Simulation summary

| Crystal | Space group | System | Functional | Remark | Result |
|---|---|---|---|---|---|
| VMoCr2C2 | Pm | - | DFT (PBEsol) | - | density of states within about 0.2 eV of the Fermi energy 0.716 states/eV per atom; G_VRH 157.4 GPa; isotropic Young's modulus in the Voigt–Reuss–Hill (VRH) scheme 399.8 GPa; νH 0.270; longitudinal sound speed in the polycrystalline material 8.285 km/s; speed of sound (shear waves, polycrystal) 4.652 km/s |
| Mn2Rh3Ge | P-3m1 | at 9 GPa | HSE06 hybrid DFT | - | magnetization M 1.57 μ_B/atom |
| MgCr3VSe8 | R3m | - | DFT (PBEsol) | doubtful | orientationally averaged effective hole mass (harmonic average) 0.583 m_e |
| ScHfGa4 | F-43m | - | PET-OMAD-S (machine-learned potential) | - | lowest ω_opt(Γ) (< 0 if imaginary) 67.75 1/cm |